According to DFT (r2SCAN), the (010) surface plane of Pt3Ge2 (space group Cmcm) (terminated by Pt over 2 Ge) has a work function φ of 4.99 eV.